Q: What does r2SCAN+rVV10 give for GeH4 adsorbed on Ge(100)-(2×1):H with one H per dimer atom (slab cell with a surface area of 1.28 nm²)?
A: The nearest-neighbor distance from the molecule's Ge to surface H is 3.06 Å.